Within vdW-DF-cx, SrCu2O3 [Cmmm, no. 65] is found to have a max. atomic moment of 0.26 μB, a Js of 0.00 T and a min(E_non-FM) − EFM of -8 meV per magnetic atom.